Computed values

Q: What does PBE+U give for NaLi3Ni4O8 (C2/m)?
A: The atomic volume is 9.0 Å^3/atom.